DFT results

When Ca6InGa (I4/mmm) is calculated with r2SCAN, the mean Bader charge (Ca) is 0.71 e, the mean Bader charge (In) is -2.20 e and the mean Bader charge (Ga) is -2.04 e. When CaLaPd2Ge4 (Amm2, orthorhombic) is calculated with r2SCAN, the mean Bader charge (Ca) is 1.44 e, the mean Bader charge (La) is 1.56 e, the mean Bader charge (Pd) is -0.85 e and the mean Bader charge (Ge) is -0.32 e. We ran r2SCAN on MgMn2C (P6_3/mmc, hexagonal) and found that its mean Bader charge (Mg) is 1.38 e, its mean Bader charge (Mn) is 0.03 e and its mean Bader charge (C) is -1.44 e. When V3Co3Pt2 (Pmmm, orthorhombic) is calculated with r2SCAN, the mean Bader charge (V) is 1.05 e, the mean Bader charge (Co) is -0.11 e and the mean Bader charge (Pt) is -1.42 e. We ran r2SCAN on LaScO2Te (Cmcm, orthorhombic) and found that its mean Bader charge (La) is 2.00 e, its mean Bader charge (Sc) is 2.02 e, its mean Bader charge (O) is -1.37 e and its mean Bader charge (Te) is -1.28 e. We ran r2SCAN+rVV10 on BaSnS2 (Pnma, orthorhombic) and found that its mean Bader charge (Ba) is 1.49 e, its mean Bader charge (Sn) is 0.92 e and its mean Bader charge (S) is -1.20 e. We ran r2SCAN on ZrIr4Zn2Ga (P4/mmm, tetragonal) and found that its mean Bader charge (Zr) is 1.82 e, its mean Bader charge (Ir) is -0.93 e, its mean Bader charge (Zn) is 0.55 e and its mean Bader charge (Ga) is 0.83 e. We ran r2SCAN on Na2PdP2O7 (C2/c, monoclinic) and found that its mean Bader charge (Na) is 0.90 e, its mean Bader charge (Pd) is 0.99 e, its mean Bader charge (P) is 3.86 e and its mean Bader charge (O) is -1.50 e. When CaAg2RuF8 (P2/m, monoclinic) is calculated with r2SCAN, the mean Bader charge (Ag) is 0.84 e, the mean Bader charge (Ca) is 1.71 e, the mean Bader charge (Ru) is 2.15 e and the mean Bader charge (F) is -0.69 e. We ran r2SCAN on Sr2Zn2Al (Immm) and found that its mean Bader charge (Sr) is 1.25 e, its mean Bader charge (Zn) is -1.10 e and its mean Bader charge (Al) is -0.31 e. We ran r2SCAN on NaTl3Nb4O9(PO4)2 (Ama2) and found that its mean Bader charge (Na) is 0.90 e, its mean Bader charge (Tl) is 0.84 e, its mean Bader charge (Nb) is 2.92 e, its mean Bader charge (P) is 3.87 e and its mean Bader charge (O) is -1.34 e. We ran r2SCAN+rVV10 on KY2I7 (Cmmm, orthorhombic) and found that its mean Bader charge (K) is 0.91 e, its mean Bader charge (Y) is 1.97 e and its mean Bader charge (I) is -0.69 e. When Sc3Zr2Al (Cmmm, orthorhombic) is calculated with r2SCAN, the mean Bader charge (Sc) is 1.00 e, the mean Bader charge (Zr) is -0.57 e and the mean Bader charge (Al) is -1.86 e. We ran r2SCAN on Mn2CoGa (Imm2, orthorhombic) and found that its mean Bader charge (Mn) is 0.34 e, its mean Bader charge (Co) is -0.39 e and its mean Bader charge (Ga) is -0.29 e. When cubic lanthanum titanium trioxide is calculated with r2SCAN+U, the mean Bader charge (La) is 2.06 e, the mean Bader charge (Ti) is 2.11 e and the mean Bader charge (O) is -1.39 e. We ran r2SCAN on Y5Ni6In11 (Cmmm, orthorhombic) and found that its mean Bader charge (Y) is 1.62 e, its mean Bader charge (Ni) is -0.81 e and its mean Bader charge (In) is -0.30 e.